First-principles data

wurtzite GaN, complex of a native N interstitial and a native N interstitial, charge +1, spin 1/2, about C1 symmetry, nucleus: Ga with 4 N at 1.93 to 1.95 Å, 2.85 Å from the atom with the most spin / HSE (remark: the isotropic part lacks core polarization) / smallest-magnitude principal value of the ⁶⁹Ga hyperfine tensor 76.5 MHz / middle principal value of A(⁶⁹Ga) by magnitude 77.2 MHz / ⁶⁹Ga A-tensor eigenvalue of largest magnitude 96.8 MHz